{"compound": "cubic CaVO3", "space_group": "Pm-3m", "system": "at 2.5 GPa", "method": "PBEsol", "cell volume per atom [Å³/atom]": 10.4}
{"compound": "ordered In0.5Al0.5Sb", "space_group": "Cm, No. 8", "method": "PBEsol+SOC", "remark": "doubtful", "⟨vF⟩ [10⁵ m/s]": 8.301}
{"compound": "PbGeSi2O8", "space_group": "C2, No. 5", "method": "MACE-MPA-0+D3(BJ) (machine-learned potential)", "remark": "without LO-TO splitting", "highest-frequency Γ mode without LO–TO splitting [cm⁻¹]": 1030}
{"compound": "B1 cerium monoantimonide", "system": "-1% biaxial strain in the (001) plane", "method": "PBEsol", "ρ_calc [g/cm3]": 7.245, "mean nearest-neighbor separation [Å]": 3.097, "shortest Ce nearest-neighbour distance [Å]": 3.097, "longest Ce bond length in the first coordination shell [Å]": 3.129, "strain perpendicular to the (001) plane [%]": 0.043}
{"compound": "Mg5S3Se2", "space_group": "R3m", "method": "PET-OMat-S (machine-learned potential)", "bulk modulus K [GPa]": 50}
{"compound": "YSc2GaN4", "space_group": "I4/mmm, No. 139", "method": "PBEsol", "θD from elastic constants [K]": 691.6}
{"compound": "ordered Cd0.5Hg0.5S", "space_group": "Cm, No. 8", "system": "-1% uniaxial strain along [100]", "method": "HSE06@PBE", "theoretical direct gap Eg,dir [eV]": 1.198}
{"compound": "ordered In0.5Sc0.5N", "space_group": "P3m1, No. 156", "system": "on the lattice of InAlN2", "method": "LAK", "theoretical direct gap Eg,dir [eV]": 2.544}
{"compound": "LaGaAlSb3", "space_group": "P3m1, No. 156", "system": "on the lattice of InGaAlSb3", "method": "PBEsol", "mean nearest-neighbor separation [Å]": 2.637, "average La-site bond length (4 nearest neighbors) [Å]": 2.968}
{"compound": "rubidium silicofluoride (Rb2SiF6)", "space_group": "Fm-3m, No. 225", "system": "-0.5% uniaxial strain along [111]", "method": "vdW-DF", "elastic strain energy [meV atom⁻¹]": 0.057, "uniaxial stress (tension positive) [GPa]": -0.169}
{"compound": "CdSiSeTe2", "system": "nanosheet, +1% uniaxial strain in its plane, at right angles to a shortest lattice vector, other dimensions held", "method": "PBE", "mean nearest-neighbor separation [Å]": 2.782, "height difference Δz between the highest and lowest atoms [Å]": 6.839, "shortest Cd nearest-neighbour distance [Å]": 2.917, "longest Cd bond length in the first coordination shell [Å]": 2.929}
{"compound": "tungsten(IV) selenide (WSe2)", "system": "nanosheet", "method": "SCAN", "ionisation energy [eV]": 5.29}
{"compound": "PtSn4-type IrSn4", "system": "+1.5% biaxial strain in the (001) plane, other dimensions held", "method": "PBEsol", "remark": "doubtful", "elastic strain energy [meV atom⁻¹]": 5.801}
{"compound": "BiSb5Se9", "system": "sheet", "method": "PBE", "ionisation energy [eV]": 5.50}
{"compound": "ZrHf3C3Sn", "space_group": "P3m1, No. 156", "system": "at 6 GPa", "method": "PBEsol", "unit cell dimension a [Å]": 3.649, "lattice parameter c [Å]": 11.36, "ρ_calc [g/cm3]": 9.909, "mean nearest-neighbor separation [Å]": 2.230}
{"compound": "InGa2N3", "space_group": "P63mc", "system": "+3% uniaxial strain along [11-20]", "method": "r2SCAN", "theoretical direct gap Eg,dir [eV]": 0.827}